We ran DD-r²SCAN on Ca on Ga's site next to Mg on Ga's site in beta-Ga2O3 [C2/m] (in its lowest form at each charge) (remark: not checked against measurements) and found that its relaxation volume in charge state 0 is 16.0 Å^3, its strain derivative of the formation energy in charge state 0 under tensile biaxial strain in the (001) plane is -428 meV/% and its ∂E_form/∂ε for [100] uniaxial loading with free lateral relaxation, tensile strain positive, charge 0 is -152 meV/%. When fluorine trapped by the nitrogen vacancy in Ti2AlN [P6_3/mmc] (F adjacent to 6 Ti) is calculated with r²SCAN (remark: rough, from a coarse k-mesh), the relaxation volume ΔV_rel is 1.0 Å^3. We ran HSE on a vanadium dopant on a Zr site in baddeleyite (zirconium dioxide) (most stable configuration of each charge state) (remark: not checked against measurements) and found that its relaxation volume ΔV_rel of the +1 charge state, Fermi energy at the valence band edge is -2.8 Å^3, its trace of the relaxation volume tensor for q = +1, EF at the CBM is -3.4 Å^3, its dΔE_f/dε for (001) in-plane biaxial strain (positive in tension), q = +1, εF = 0 at the VBM is 210 meV/% and its dE_f/dε (uniaxial stress ∥ [100], tensile ε > 0, q = +1, EF = E_VBM) is 67 meV/%. We ran r²SCAN on La on Zr's site next to Ti on Hf's site in HfZrO4 [Pc] (an ordered alloy, in its lowest form at each charge) (remark: not checked against measurements) and found that its relaxation volume ΔV_rel of the -1 charge state, Fermi energy at the valence band edge is 10.0 Å^3, its trace of the relaxation volume tensor for q = -1, EF at the CBM is 7.9 Å^3, its dΔE_f/dε for (001) in-plane biaxial strain (positive in tension), q = -1, εF = 0 at the VBM is -175 meV/% and its dE_f/dε (uniaxial stress ∥ [100], tensile ε > 0, q = -1, EF = E_VBM) is -28 meV/%.